crystal  system  functional  remark  Bader charge of the attacked As [e]  Bader charge of the leaving Se [e]  Bader charge of the molecule's Cl [e]  Bader charge of the transferred H [e]
amorphous As2Se3  reaction As-Se + HCl → As-Cl + H-Se of one molecule with one As-Se bond, at one 2.42 Å bond picked as typical, with the attacked As bonded to 3 Se, and the leaving Se to 2 As at an angle of 100° to the bond, in the product  r²SCAN+rVV10  a learned potential made the glass  0.74  -0.08  -0.51  0.00